MoSi4C5 (R3m)
functional: MACE-MPA-0 (machine-learned potential)
compression modulus: 198 GPa

PtCu2Al3 (P-3m1)
functional: r2SCAN meta-GGA
compression modulus: 159 GPa